DFT results

* LaGe₃ (space group #166): r²SCAN+rVV10 enthalpy of formation -0.5 eV per atom
* Zr₃N (space group #167), Ca at infinite dilution: DFT (r2SCAN) solution energy of Ca 1.74 eV, solution energy of Ca at the solubility limit 1.74 eV, ΔV per Ca atom 5.1 Å3
* Rh₄Si₅ (space group #11): DFT (r2SCAN) enthalpy of formation -0.8 eV per atom
* CdAs₄ (space group #92): r²SCAN+rVV10 volume per atom 24 A^3/atom
* NaCu₂Al₃ (space group #191): r²SCAN, from the Fermi surface mean plasma energy ħω_p 5.75 eV
* Ca₃In₂O₆ (space group #26): HSEsol calculated direct gap E_g^dir 3.94 eV, crystal density 5.22 g/cc, ΔE vs. competing phases 30 meV per atom
* InAlBi₂ (space group #122): r²SCAN+rVV10 volume per atom 35 A^3/atom
* Ca₃MoN₄ (space group #31): a search for surface states (r²SCAN) (remark: may differ on a face or cut of like energy) calculated extension of empty surface states into the gap from the conduction band edge 0.73 eV, calculated in-gap extent of occupied surface states above the bulk VBM 0.39 eV, calculated total in-gap energy width of surface states 1.12 eV
* Mn16O3TeF24 (space group I222): r²SCAN+U bulk elastic modulus 80 GPa
* Zr₅Sn₄ (space group #193): DFT (r2SCAN) enthalpy of formation -0.7 eV per atom
* Sc₃N₂ (space group #12): DFT (r2SCAN) enthalpy of formation -1.7 eV per atom
* HgZn3Se4 (space group I-42m): r²SCAN+rVV10 crystal density 6.19 g/cc, ΔE vs. competing phases 13 meV per atom, E_coh per atom 2.75 eV per atom